Calculated properties

According to DFT-r2SCAN, a (100) slab of Mo₂W (Fmmm, no. 69) (7.8 Å thick film) has a mean distance to the closest neighbouring atom of 2.597 Å, a slab thickness d between the centres of the outermost atoms of 6.139 Å and a closest atom–atom distance of 2.489 Å.

According to DFT-PBE, the (11-20) surface of wurtzite CdTe (P63mc) (11.7 Å film) has a mean distance to the closest neighbouring atom of 2.820 Å, a slab thickness d between the centres of the outermost atoms of 9.706 Å and a closest atom–atom distance of 2.781 Å.

At the DFT-PBEsol level, a (110)-oriented film of InP (approximately 8 Å thick, with Al on the outermost In sites) shows a mean distance to the closest neighbouring atom of 2.477 Å, a thickness between the outermost atoms of 5.869 Å and a nearest-neighbour separation between a substitutional atom and the host film of 2.391 Å.

At the DFT-PBEsol level, a (110) slab of AlNiRuTa (P4mm, no. 99) (8.4 Å thick film) shows a mean distance to the closest neighbouring atom of 2.506 Å, a slab thickness d between the centres of the outermost atoms of 6.662 Å and a closest atom–atom distance of 2.433 Å.

At the DFT-PBEsol level, a (010) slab of Y₂InSc₂N₅ (Immm, no. 71) (9.3 Å thick film) shows a mean distance to the closest neighbouring atom of 2.239 Å, a slab thickness d between the centres of the outermost atoms of 7.174 Å and a closest atom–atom distance of 2.173 Å.

According to DFT-PBE, a (101) slab of beta-HgCu₂I₄ (11.1 Å thick film) has a mean distance to the closest neighbouring atom of 2.612 Å, a slab thickness d between the centres of the outermost atoms of 10.09 Å and a closest atom–atom distance of 2.543 Å.

At the DFT-PBE level, a (110) slab of TiGeSi (F222, no. 22) (6.4 Å thick film) shows a mean distance to the closest neighbouring atom of 2.477 Å, a slab thickness d between the centres of the outermost atoms of 6.017 Å and a closest atom–atom distance of 2.427 Å.

According to DFT-PBEsol, a (001) slab of FeB (Pnma, no. 62) (4.0 Å thick film) has a mean distance to the closest neighbouring atom of 1.862 Å, a slab thickness d between the centres of the outermost atoms of 2.856 Å and a closest atom–atom distance of 1.678 Å.

At the DFT-PBE level, a (100) slab of InBiO₃ (Pnma, no. 62) (12.2 Å thick film) shows a mean distance to the closest neighbouring atom of 2.169 Å, a slab thickness d between the centres of the outermost atoms of 11.03 Å and a closest atom–atom distance of 2.102 Å.

According to DFT-PBEsol, a (001) slab of rock-salt TiN (Fm3̄m, no. 225) (8.4 Å thick film) has a mean distance to the closest neighbouring atom of 2.025 Å, a slab thickness d between the centres of the outermost atoms of 6.394 Å and a closest atom–atom distance of 1.952 Å.

At the DFT-PBE level, a (112̄0) slab of hexagonal FeSe (5.7 Å thick film) shows a mean distance to the closest neighbouring atom of 2.359 Å, a slab thickness d between the centres of the outermost atoms of 3.951 Å and a closest atom–atom distance of 2.323 Å.

According to PBE+D3(BJ), an ultrathin sheet of Al₂PCl (Pmn2₁, no. 31) (1L) has a mean distance to the closest neighbouring atom of 2.252 Å, a thickness between the outermost atoms of 8.865 Å, a lattice constant a of 3.627 Å and a unit cell dimension b of 4.889 Å.

At the DFT-PBEsol level, the (010) surface of Li4Cl3Br (C2/m) (5.5 Å film) shows a mean distance to the closest neighbouring atom of 2.468 Å, a slab thickness d between the centres of the outermost atoms of 3.896 Å and a closest atom–atom distance of 2.394 Å.

According to DFT-PBEsol, the (100) surface of ScAu2 (I4/mmm) (7.0 Å film) has a mean distance to the closest neighbouring atom of 2.754 Å, a slab thickness d between the centres of the outermost atoms of 5.140 Å and a closest atom–atom distance of 2.739 Å.

According to DFT-PBE, a (101̄0) slab of Sc₂InN₃ (P3̄m1, no. 164) (5.6 Å thick film) has a mean distance to the closest neighbouring atom of 2.042 Å, a slab thickness d between the centres of the outermost atoms of 4.510 Å and a closest atom–atom distance of 2.016 Å.

At the DFT-PBE level, a (101̄0) slab of GaIn₅P₆ (P31m, no. 157) (6.2 Å thick film) shows a mean distance to the closest neighbouring atom of 2.496 Å, a slab thickness d between the centres of the outermost atoms of 4.651 Å and a closest atom–atom distance of 2.423 Å.